Calculated properties

We ran DFT (r2SCAN) on B2 YRh in Pm-3m and found that its DOS near E_F (about ±0.4 eV) is 0.417 states/eV per atom.
When a (0001) thin film of elemental iron (film thickness ~10 Å) is calculated with optB88-vdW (remark: doubtful), the DOS near E_F (about ±0.2 eV) is 1.734 states/eV per atom.
When an ultrathin sheet of ZrSn2S3Se3 in Cm (2 ML) is calculated with PBE0@PBE (remark: doubtful), the electron affinity (EA) is 4.88 eV.
When antifluorite dilithium selenide is calculated with PBE+D3, the formation energy per atom is -1.33 eV/atom. Measurements on it find a formation enthalpy of -96 kcal/mol (298 K).